DFT results

* rhombohedral KZn4P3 in R-3m: r²SCAN elastic constant (C11) 136 GPa, elastic constant (C12) 42.3 GPa, elastic constant (C13) 23.0 GPa, elastic constant (C33) 81.6 GPa, elastic constant (C44) 26.9 GPa, elastic constant (C14) 6.0 GPa
* monoclinic CaPt4P6 in C2/c: r²SCAN electron mass (along [101]) 0.22 m_e, electron mass (along b) 0.42 m_e, electron mass (at 18° from [10−1]) 0.63 m_e
* orthorhombic YRhAl3 in Pnma: r²SCAN field gradient Vzz (Y) 6.02 ×10²¹ V/m², field gradient's asymmetry (Y) 0.50, field gradient Vzz (Rh) -2.86 ×10²¹ V/m², field gradient's asymmetry (Rh) 0.79
* hexagonal V4SnC2As in P-6m2: r²SCAN unscreened plasma energy of free electrons 3.61 eV, least unscreened plasma energy over polarisations 2.92 eV, lowest plasmon 17.71 eV, plasmonic quality −ε1/ε2 at 633 nm 0.00, sunlight absorbed by an opaque piece 43 %, daylight through a 10 nm film 27 %
* rhombohedral Sr6P3N in R-3: r2SCAN+rVV10 hole mass (in the ab plane) 5.2 m_e, hole mass (along c) 12 m_e
* Sr3Ag2Sn3 in Cmcm: r²SCAN plasma frequency 2.81 eV, rms Fermi velocity 4.45 ×10⁵ m/s, resistivity times mean free path 29.5 ×10⁻¹⁶ Ω m², lowest plasma frequency 2.14 eV, highest plasma frequency 3.59 eV, resistivity times mean free path along best axis 18.6 ×10⁻¹⁶ Ω m²
* rhombohedral V3Mn2Al2 in R-3m: r2SCAN with spin–orbit coupling magnetic anisotropy constant -0.55 MJ/m³, magnetic anisotropy energy -0.065 meV per magnetic atom
* cubic PaPdCu4 in F-43m: r²SCAN electrons per atom (filled shells, Cu 3d) 9.7, band centre from the Fermi level (filled shells, Cu 3d) -3.42 eV